DFT results

When a neutral In vacancy (site 1 of 2) in CsKIn2I4 (space group P2/m) (supercell of 32 atoms) is calculated with DD-RSH-CAM, the net spin magnetisation per cell is 1 μ_B and the maximum local spin moment is 0.088 μ_B. We ran PBEsol on neutral Te on the Pb site (site 7 of 7) in Pb7S5SeTe (space group Imm2) (supercell of 28 atoms) (remark: doubtful) and found that its net spin magnetisation per cell is 0.137 μ_B and its maximum local spin moment is 0.037 μ_B. We ran r²SCAN on a neutral Sc vacancy in ScAl5N6 (space group P-4m2) (supercell of 48 atoms) and found that its net spin magnetisation per cell is 1.001 μ_B and its maximum local spin moment is 0.172 μ_B. We ran PBEsol on a neutral O vacancy (site 2 of 4) in MgCu2P2O8 (space group C2) (52-atom cell) (remark: doubtful: two programs disagree under PBEsol) and found that its net spin magnetisation per cell is 6 μ_B. When Sn substituting for Fe in calcite-type FeBO3 (space group R-3c) (1 in 8) is calculated with AM05 (remark: doubtful: the moment doesn't fit the electron count, so bands are partly filled on this k-mesh), the net spin magnetisation per cell is 4.345 μ_B and the maximum local spin moment is 3.797 μ_B. When a Sr atom occupying a Nb lattice site in cation-ordered rock-salt lithium orthoniobate (substituted fraction x = 1/4) is calculated with r²SCAN, the net spin magnetisation per cell is 3 μ_B and the maximum local spin moment is 0.756 μ_B. We ran PBEsol on an Ir atom occupying a Si lattice site in cubic perovskite strontium metasilicate (12.5% Ir doping) and found that its net spin magnetisation per cell is 1 μ_B and its maximum local spin moment is 0.419 μ_B. We ran r²SCAN on a neutral Rb vacancy in Rb2ScInBr6 (space group R-3) (supercell of 30 atoms) and found that its net spin magnetisation per cell is 1 μ_B and its maximum local spin moment is 0.357 μ_B. We ran HISS on a Zn atom occupying a Fe lattice site in edgarite (Nb3FeS6) (space group P6322) (substituted fraction x = 1/4) and found that its net spin magnetisation per cell is 2.697 μ_B and its maximum local spin moment is 1.918 μ_B. When a P atom occupying an O lattice site (next to 1 Al) in tricalcium aluminate (space group I4/mmm) (substituted fraction x = 1/30) is calculated with PBEsol+D3, the net spin magnetisation per cell is 1 μ_B and the maximum local spin moment is 0.550 μ_B. When a Sn atom occupying an Al lattice site in copper(I) tetrabromoaluminate (space group P-42c) (substituted fraction x = 1/4) is calculated with SCAN0 (remark: doubtful), the net spin magnetisation per cell is 0.000 μ_B and the maximum local spin moment is 0.000 μ_B. We ran LDA on a neutral O vacancy in MnS2O6F2 (space group P-3) (33-atom cell) and found that its net spin magnetisation per cell is 15 μ_B and its maximum local spin moment is 4.799 μ_B. We ran r²SCAN on a Re atom occupying a W lattice site in wolframite-type magnesium tungstate (space group P2/c) (substituted fraction x = 1/4) and found that its net spin magnetisation per cell is 1 μ_B. We ran PBEsol on a neutral Pb vacancy in Rb2CdPb (space group Cmcm) (supercell of 32 atoms) (remark: doubtful: the moment doesn't fit the electron count, so bands are partly filled on this k-mesh) and found that its net spin magnetisation per cell is 0.500 μ_B and its maximum local spin moment is 0.023 μ_B. When a P atom occupying a S lattice site (site 2 of 3) in Ge2S3Se (space group Cm) (16.7% P doping) is calculated with optB88-vdW, the net spin magnetisation per cell is 1 μ_B and the maximum local spin moment is 0.303 μ_B. When an O atom occupying a F lattice site in potassium trifluorostannate(II) (space group R-3) (16.7% O doping) is calculated with PBEsol, the net spin magnetisation per cell is 1 μ_B and the maximum local spin moment is 0.178 μ_B.